Simulation summary

HfZrIr2Co2Tl2 (space group P-4m2) by r2SCAN -> density of states within about 0.2 eV of the Fermi energy 0.363 states/eV per atom, spin polarization near the Fermi level 53.58 %, Voigt–Reuss–Hill shear modulus 59.63 GPa, modulus of elasticity (Hill average) 160.1 GPa, C11 266.9 GPa, C12 94.28 GPa
tetragonal Al3Ru2Nb (space group P4/mmm) by PBEsol -> density of states within about 0.2 eV of the Fermi energy 0.730 states/eV per atom, Voigt–Reuss–Hill shear modulus 103.2 GPa, modulus of elasticity (Hill average) 262.0 GPa, C11 320.6 GPa, C12 116.4 GPa, C13 141.6 GPa
rhombohedral Zn5PbS4Te2 (space group R3) by SevenNet-l3i5 (machine-learned potential) -> mean atomic volume 25 Å³ per atom
tetragonal Rh8Ru (space group I4/mmm), +2% biaxial strain in the (001) plane by PET-OMAD-S (machine-learned potential) -> mean atomic volume 14 Å³ per atom
trigonal CrLiRb2H6 (space group P-3m1) by HSE06 -> calculated energy gap 4.8 eV
hexagonal InPt2 (space group P63/mmc), +2% biaxial strain in the (0001) plane by MS0 -> density of states within about 0.2 eV of the Fermi energy 0.393 states/eV per atom, E(ε) − E(0) 17.53 meV atom⁻¹, average in-plane stress (σ_xx + σ_yy)/2 (tensile > 0) 8.130 GPa
15R-ZnS, +1.5% biaxial strain in the (0001) plane by Stillinger-Weber (force field) -> E(ε) − E(0) 2.551 meV atom⁻¹, average in-plane stress (σ_xx + σ_yy)/2 (tensile > 0) 1.376 GPa
Pb3SrTa2Se9 (space group P-3m1) by PBEsol -> mean atomic volume 31 Å³ per atom